Formula & Space group & Method & Remark & θ$_D$ from the mean sound velocity [K] \\
\hline
In$_5$N$_3$As$_2$ & C2 & PET-OMAD-S (machine-learned potential) & - & 297.7 \\
CaCdYZn & P4mm & PBEsol & - & 260.6 \\
Zn$_4$MgSe$_3$Te$_2$ & R3m & PBEsol & - & 236.7 \\
Be$_5$MgS$_2$Te$_4$ & P3m1 & PBEsol & - & 318.4 \\
NbLuGe$_4$ & Amm2 & PBEsol & doubtful: it relaxed to a cell whose proportions differ from the given one's by over 8% & 362.9 \\
Pb$_2$SiGe$_3$ & Cm & HSE06 & - & 249.0 \\
V2MoFe & F-43m & PBEsol & - & 489.1 \\
RhYH$_6$ & R$\bar{3}$m & HSE06 & - & 513.3 \\
Al$_6$P$_2$As$_3$Sb & P$\bar{4}$m2 & PBEsol & - & 391.9 \\
CuScY$_2$ & P4mm & PBEsol & - & 265.4 \\
TiScP$_2$ & R$\bar{3}$m & PBEsol & - & 575.4 \\
WSi$_3$C$_4$ & Amm2 & HSE12s & - & 704.0 \\